gallium nitride, Mn_Ga–P_N pair, charge +2, spin 1, about C3v symmetry, nucleus: Ga with 4 N at 1.93 to 1.95 Å, 5.77 Å from the atom with the most spin, mean of 6 alike
functional: PBEsol on HSE06 geometries
⁶⁹Ga nuclear quadrupole coupling eQV_zz/h: -5.83 MHz
atomic spin population (Voronoi partitioning): 0.001 electrons

sapphire (aluminum oxide), Ga_Al–Si_Al pair, charge 0, spin 1/2, about C3 symmetry, nucleus: Ga with 3 O at 1.96 Å, part of the defect and with the most spin
functional: DD-PBE0 on HSE06 geometries
remark: this charge is never the stable one
⁶⁹Ga nuclear quadrupole coupling eQV_zz/h: 34.2 MHz
atomic spin population (Voronoi partitioning): 0.453 electrons

β-gallium(III) oxide, Li_Ga–Ti_Ga pair, charge +1, spin 1, on the Ga site with 4 O at a mean 1.84 Å and the Ga site with 6 O at a mean 2.00 Å, about C1 symmetry, nucleus: Ga with 4 O at 1.82 to 1.89 Å, 4.73 Å from the atom with the most spin
functional: PBEsol on HSE06 geometries
⁶⁹Ga nuclear quadrupole coupling eQV_zz/h: 16.7 MHz
atomic spin population (Voronoi partitioning): -0.004 electrons

InGaZnO4 (space group P2/m), Rh on Ga's site, Ga and Zn ordered in rows, charge 0, spin 1, about Cs symmetry, nucleus: Ga with 5 O at 1.90 to 2.08 Å, 3.07 Å from the atom with the most spin
functional: PBEsol on HSE06 geometries
⁶⁹Ga nuclear quadrupole coupling eQV_zz/h: 9.74 MHz
atomic spin population (Voronoi partitioning): -0.002 electrons